Simulation summary

crystal	case	method	remark	net spin moment (charge state +2) [μB]	shortest distance across the vacancy, Si-Si (charge state +2) [Å]
V_O near the SiO2/GaN(1-100) interface	4.3 Å from interface 2 in a-SiO2, coordinated by 2 Si	DFT-HSE06	one site in one model	0.00	5.37
O vacancy near where SiO2 meets the (11-20) face of 4H-SiC	2.2 Å from interface 2 in a-SiO2, coordinated by 2 Si	DFT-HSE06	one site in one model	0.00	4.34